First-principles data

compound & space group & system & method & remark & result \\
\hline
Zr₄BN₃ & No. 221 & Ni at infinite dilution & DFT-r2SCAN & it replaces B & heat of solution at saturation 1.41 eV; change of volume 5.7 Å³ per solute atom \\
Na₃Cd₂AsO₆ & No. 12 & sodium vacancy (V(Na)), at (0, 0.34, 0), Wyckoff 4g, synthesis conditions most conducive to this defect & r²SCAN with HSE06 band edges & further charges may be stable & formation energy with Fermi level at valence band top (charge +1) 2.04 eV; formation energy with Fermi level at valence band top (charge 0) 1.49 eV; formation energy with Fermi level at valence band top (charge -1) 2.34 eV \\
InNbF6 & Fm-3m & (100) surface, ending in F over InNbF4 & DFT-r2SCAN & - & surface energy 0.03 J/m2 \\
In₂(CN₂)₃ & No. 167 & native indium interstitial (Inᵢ) & r²SCAN with HSE06 band edges & further charges may be stable & zero phonon line (hole capture at charge +2) 1.78 eV; relaxation energy (hole capture at charge +2) 0.95 eV; mean phonon energy (hole capture at charge +2) 62 meV; lower bound on the Huang Rhys factor (hole capture at charge +2) 15.5; classical barrier to nonradiative capture (hole capture at charge +2) 0.18 eV; emission peak if radiative (hole capture at charge +2) 0.83 eV \\
(210) luzonite-type In₀.₂₅Ga₀.₇₅As surface & - & outermost layer In (out of InGa), subsurface As, a half layer of Ga and As, from the bulk band edges & DFT-HSE06 & - & electron affinity 3.71 eV \\
BiGaIr₂S₆ & No. 11 & iridium on the gallium site (Ir(Ga)) & r²SCAN with HSE06 band edges & further charges may be stable & unpaired electrons (charge +1) 1; unpaired electrons (charge 0) 0.00; unpaired electrons (charge -2) 0.00; unpaired electrons (charge -3) 1; unpaired electrons (charge -4) 0.00 \\
Zn2Ge2As3P & C2 & Al on Zn's site, in the growth that favours it most & r²SCAN with HSE06 band edges & - & formation energy with Fermi level at valence band top (charge +1) -0.12 eV; formation energy with Fermi level at valence band top (charge 0) 1.22 eV \\
(100) GeAsSe surface & No. 12 & outermost layer Se, subsurface As, from the bulk band edges & r²SCAN+rVV10 & - & electron affinity 4.33 eV \\